Calculations on amorphous Ru72Al18N10 (melt-quenched) with DFT (PBEsol) (remark: a learned potential made the glass) yield a ρ of 9.94 g/cm3.
Calculations on solid Y(ptac)3(bipy) (molecular crystal, SG P-1, 2 f.u./primitive cell, hypothetical packing modeled on the Er analog) with rev-vdW-DF2 yield a mass density of 1.497 g/cm3.
Calculations on solid Ti(iPr-amd)(C5Me5)(Et) (P21/c molecular crystal with 8 formula units in the primitive unit cell) with rev-vdW-DF2 yield a mass density of 1.150 g/cm3 and a cell edge length parallel to the unique axis of 16.809 Å.
With rev-vdW-DF2, we obtain for solid Fe(C5H4tBu)(P5) (molecular solid, orthorhombic Pnma, 12 formula units per unit cell) a mass density of 1.651 g/cm3, a length of the shortest crystallographic axis of 11.344 Å, a second-longest unit-cell edge of 15.077 Å and a longest lattice parameter of 23.425 Å.
With DFT (PBEsol), we obtain for randomly distributed substitutional In on Ru sites in RuAl intermetallic [Pm-3m] (c = 11.8/100 per lattice site, or 24% relative to Ru sites only) a mass density of 7.59 g/cm3 and a volume change relative to the perfect crystal with the same number of lattice sites (uncertainty at least 0.5 percentage points) of 8.9 %.
With DFT (PBEsol), we obtain for randomly placed Ga atoms on Mo sites in Mo [Im-3m] (3.0 per 100 lattice sites) a mass density of 10.4 g/cm3 and a volume change relative to the perfect crystal with the same number of lattice sites (uncertainty at least 0.5 percentage points) of -0.2 %.
Calculations on monoclinic (P21/c) HfO2 with Y on 6.25% of the cation sites and Mo on 3.12% of the cation sites (stress-free, one quasi-random Hf29Y2MoO64 cell) with r²SCAN+rVV10 yield a ρ of 9.742 g/cm3 and an ω_eff of the polar phonons of 338 cm⁻¹.
With r²SCAN+rVV10, we obtain for wurtzite ZnO with Na on 16.7% of the cation sites and Y on 16.7% of the cation sites (stress-free, one quasi-random Zn32Na8Y8O48 cell) a ρ of 5.079 g/cm3, an effective polar phonon frequency perpendicular to c of 301 cm⁻¹ and an effective polar phonon frequency along c of 288 cm⁻¹.
Calculations on randomly distributed substitutional Os on Si sites in osmium silicide OsSi [Pm-3m] (starting from ferromagnetic order, with defects on 12% of silicon positions, or 6.1 out of 100 sites in the crystal) with DFT (PBEsol) (remark: relaxed without spin) yield a mass density of 15.2 g/cm3 and a volume change relative to the perfect crystal with the same number of lattice sites (uncertainty at least 0.5 percentage points) of 2.6 %.
With r²SCAN+rVV10, we obtain for HfO2 with the monoclinic P21/c structure and dual cation substitution by Sc (3.12%) and P (3.12%) (unstressed, disorder represented by a single Hf30ScPO64 quasirandom cell) a ρ of 9.698 g/cm3 and an ω_eff of the polar phonons of 346 cm⁻¹.
Calculations on randomly distributed substitutional Cu on Ta sites in tantalum carbide TaC [Fm-3m] (c = 2.9/100 per lattice site, or 6% relative to Ta sites only) with DFT (PBEsol) yield a mass density of 14.1 g/cm3 and a volume change relative to the perfect crystal with the same number of lattice sites (uncertainty at least 0.5 percentage points) of -0.2 %.
With r²SCAN+rVV10, we obtain for P21/c HfO2 co-doped with 12.5% La on the cation sublattice and 6.25% F on the anion sublattice (unstressed, disorder represented by a single Hf28La4O60F4 quasirandom cell) a ρ of 9.487 g/cm3 and an ω_eff of the polar phonons of 311 cm⁻¹.